Calculated properties

Ag$_2$Te$_2$Se [#2] was studied in GGA-PBEsol, where its lattice constant a equals 4.328 Å, its lattice constant b equals 7.658 Å and its lattice constant c equals 7.671 Å.

A zinc substitutional on tin ($\mathrm{Zn_{Sn}}$) (9-fold site) in Sr$_3$Ga$_2$Sn$_3$ [#11] (substitution level 1/12) was studied in r²SCAN, where its lattice constant a equals 4.694 Å, its lattice constant b equals 16.08 Å, its lattice constant c equals 6.560 Å, its mean distance from the doped site to its 2 nearest neighbours equals 2.659 Å and its change in volume per atom equals -0.976 %.

Within r²SCAN, Sc$_6$P$_2$As$_3$Sb [#2] is found to have a lattice constant a of 3.876 Å, a lattice constant b of 7.794 Å and a lattice constant c of 8.673 Å.

An iodine substitutional on tellurium ($\mathrm{I_{Te}}$) (next to 4 Cd) in ordered Mg$_{0.25}$Cd$_{0.75}$Te [#25] (I doping level: 12.5%) was studied in r²SCAN, where its lattice constant a equals 4.705 Å, its lattice constant b equals 9.310 Å, its lattice constant c equals 6.603 Å, its mean distance from the doped site to its 4 nearest neighbours equals 3.077 Å and its change in volume per atom equals 3.669 %.

Within r²SCAN, a boron substitutional on silicon ($\mathrm{B_{Si}}$) (site 2 of 5) in ordered Ge$_{0.125}$Si$_{0.875}$ [#25] (substitution level 1/28) is found to have a lattice constant a of 6.323 Å, a lattice constant b of 7.620 Å, a lattice constant c of 6.590 Å, a mean distance from the doped site to its 4 nearest neighbours of 2.067 Å and a change in volume per atom of -2.915 %.

A phosphorus substitutional on vanadium ($\mathrm{P_{V}}$) in tetragonal zircon BiVO$_4$ [#141] (P doping level: 25%) was studied in HSE, where its lattice constant a equals 7.277 Å, its lattice constant c equals 6.343 Å, its mean distance from the doped site to its 4 nearest neighbours equals 1.548 Å and its change in volume per atom equals -1.938 %.

In$_3$Se$_4$ [#166] was studied in rVV10, where its lattice constant a equals 4.090 Å and its lattice constant c equals 38.39 Å. In the lab, it shows a = 3.964, c = 39.59 Å (layered rhombohedral).

Ca$_4$MgSn$_3$ [#15] was studied in GGA-PBEsol, where its lattice constant a equals 13.56 Å, its lattice constant b equals 12.17 Å and its lattice constant c equals 5.989 Å.

Within GGA-PBEsol, Cd$_5$HgSe$_6$ [#157] is found to have a lattice constant a of 7.471 Å and a lattice constant c of 7.046 Å.

wurtzite CdO [#186] was studied in r²SCAN, where its lattice constant a equals 3.652 Å, its lattice constant c equals 5.627 Å, its density equals 6.562 g/cm³, its mean distance to the nearest neighbour equals 2.190 Å and its mean distance from Cd to its 4 nearest neighbours equals 2.198 Å. In the lab, CdO (rock-salt, Fm-3m) shows a density of 8.2 g/cm³.

Within r²SCAN, CoPd [#156] is found to have a lattice constant a of 5.334 Å and a lattice constant c of 12.78 Å.

Within r²SCAN, ordered Hf$_{0.2}$Ti$_{0.8}$C [#166] is found to have a lattice constant a of 3.112 Å and a lattice constant c of 37.99 Å.

A silicon substitutional on arsenic ($\mathrm{Si_{As}}$) in Al$_4$N$_2$PAs [#156] (substitution level 1/4) was studied in r²SCAN, where its lattice constant a equals 3.490 Å, its lattice constant c equals 11.65 Å, its mean distance from the doped site to its 4 nearest neighbours equals 2.343 Å and its change in volume per atom equals -0.754 %.

A tungsten substitutional on molybdenum ($\mathrm{W_{Mo}}$) (site 3 of 3) in Mo$_3$Rh$_5$ [#38] (substitution level 1/12) was studied in r²SCAN, where its lattice constant a equals 4.373 Å, its lattice constant b equals 5.457 Å, its lattice constant c equals 9.552 Å, its mean distance from the doped site to its 12 nearest neighbours equals 2.723 Å and its change in volume per atom equals 0.057 %.

An oxygen substitutional on phosphorus ($\mathrm{O_{P}}$) (site 4 of 7) in In$_4$Al$_3$P$_7$ [#160] (substitution level 1/21) was studied in r²SCAN, where its lattice constant a equals 4.016 Å, its lattice constant c equals 69.16 Å, its mean distance from the doped site to its 4 nearest neighbours equals 2.262 Å and its change in volume per atom equals -1.889 %.

A tantalum substitutional on hafnium ($\mathrm{Ta_{Hf}}$) in Hf$_2$Pd$_9$Sn [#123] (substitution level 1/4) was studied in r²SCAN, where its lattice constant a equals 3.977 Å, its lattice constant c equals 11.96 Å, its mean distance from the doped site to its 12 nearest neighbours equals 2.777 Å and its change in volume per atom equals -0.549 %.

Sr$_5$Mg [#155] was studied in r²SCAN, where its lattice constant a equals 7.135 Å and its lattice constant c equals 20.29 Å.

Within r²SCAN, Mg$_2$Cu$_3$P [#194] is found to have a lattice constant a of 4.979 Å, a lattice constant c of 7.734 Å, a density of 5.405 g/cm³, a mean distance to the nearest neighbour of 2.550 Å and a shortest distance between two atoms of 2.423 Å.

Within r²SCAN, Ge7Si [Pm] is found to have a lattice constant a of 6.559 Å, a lattice constant b of 3.977 Å and a lattice constant c of 6.870 Å.

Within r2SCAN+D3(BJ), AsP [#11] is found to have a lattice constant a of 4.573 Å, a lattice constant b of 3.414 Å and a lattice constant c of 5.933 Å.

Within r²SCAN, ordered FeGe$_{0.5}$Si$_{0.5}$ [#123] is found to have a lattice constant a of 2.788 Å and a lattice constant c of 5.608 Å.

A selenium substitutional on arsenic ($\mathrm{Se_{As}}$) (next to 2 Al and 2 B) in AlBAs$_2$ [#115] (substitution level 1/16) was studied in r²SCAN, where its lattice constant a equals 3.686 Å, its lattice constant c equals 10.67 Å, its mean distance from the doped site to its 4 nearest neighbours equals 2.369 Å and its change in volume per atom equals 0.379 %.

A palladium substitutional on silver ($\mathrm{Pd_{Ag}}$) in Ag$_2$GeS$_3$ [#8] (substitution level 1/12) was studied in r²SCAN, where its lattice constant a equals 7.055 Å, its lattice constant b equals 11.62 Å, its lattice constant c equals 6.458 Å, its mean distance from the doped site to its 4 nearest neighbours equals 2.428 Å and its change in volume per atom equals -1.423 %.

Bi$_3$CuSiSe$_7$ [#173] was studied in r²SCAN, where its lattice constant a equals 10.92 Å, its lattice constant c equals 6.144 Å, its density equals 6.650 g/cm³, its mean distance to the nearest neighbour equals 2.446 Å and its mean distance from Si to its 4 nearest neighbours equals 2.285 Å.